Calculations on HgS (#62) with DSH yield a theoretical E$_g$ of 2.92 eV. Experiment gives HgS (P3121) a band gap of 2.1 eV (red form).

Calculations on K$_2$Cu$_2$TiSe$_4$ (#21) with DFT-r2SCAN yield a theoretical minimum direct band gap of 1.671 eV.

With DFT-HSE06, we obtain for TaPd$_2$Cu (#139) an average volume per atom of 14.5 Å³/atom.

With DFT-PBEsol, we obtain for AuInS$_2$ (#84) (remark: doubtful: it relaxed to a cell whose proportions differ from the given one's by over 8%) an average volume per atom of 28.8 Å³/atom.